DFT results

| formula | symmetry | method | reflectance (λ = 450 nm) [%] | reflectance (λ = 550 nm) [%] | reflectance (λ = 633 nm) [%] | reflectance (λ = 650 nm) [%] |
|---|---|---|---|---|---|---|
| CaYMg2Au4 | P4/mmm, no. 123 | r2SCAN | 57 | 74 | 80 | 81 |
| EuCo2P2 | I4/mmm, no. 139 | r2SCAN | 39 | 48 | 47 | 47 |
| YNiRh | Imma | r2SCAN | 57 | 58 | 57 | 57 |
| Sc3Ir2In3 | P-62m, no. 189 | r2SCAN | 48 | 57 | 57 | 56 |